formula	theory	remark	result	measured
V<sub>2</sub>AlC/SiGe(110) interface	r2SCAN with HSE06 band edges	this method failed its lab check	Φ<sub>Bn</sub> 0.51 eV; Φ<sub>Bp</sub> 0.52 eV	-
ThIr<sub>5</sub>(10-10) (P6/mmm)/InGaN<sub>2</sub>(010) (Pmc2<sub>1</sub>) [wurtzite (10-10)] stack	r2SCAN+rVV10 with HSE06 band edges	this method failed a lab check: a barrier's change between two metals on one substrate	Φ<sub>Bn</sub> 0.25 eV; Φ<sub>Bp</sub> 1.34 eV	-
Al(111) on Al2O3(100) (β-gallia structure)	r2SCAN+rVV10 with HSE06 band edges	-	Φ<sub>Bn</sub> 2.28 eV	Al on Al2O3: Schottky barrier for electrons = 1.92 eV (film, higher-barrier interface of thin Al-Al2O3-Al sandwich, corrected for Schottky lowering, internal photoemission)
single-layer SnS<sub>2</sub> supported on ZrSiSe	r2SCAN+rVV10 with HSE06 band edges	this method failed a lab check: a barrier's change between two contacts, against spectra	Φ<sub>Bn</sub> 0.296 eV; Φ<sub>Bp</sub> 2.167 eV	-
4H-SiC/a-Hf<sub>0.6</sub>Ge<sub>0.4</sub>O<sub>2</sub> interface	r2SCAN with hybrid band edges	a learned potential made the glass; this method failed a lab check: barrier for electrons	CBO (Hf<sub>0.6</sub>Ge<sub>0.4</sub>O<sub>2</sub> relative to 4H-SiC) 0.646 eV	-
InTaO<sub>4</sub>(−111) (wolframite type) covered by W(110)	r2SCAN+rVV10 with HSE06 band edges	-	Φ<sub>Bn</sub> 1.92 eV	-
Ta<sub>2</sub>O<sub>5</sub>(110) (B-type pentoxide type) covered by Pb(111)	r2SCAN+rVV10 with HSE06 band edges	-	Φ<sub>Bn</sub> 1.93 eV	-
single-layer GaS supported on Sn(101)	r2SCAN+rVV10 with HSE06 band edges	this method failed a lab check: a barrier's change between two contacts, against spectra	Φ<sub>Bn</sub> 0.57 eV; Φ<sub>Bp</sub> 2.705 eV	-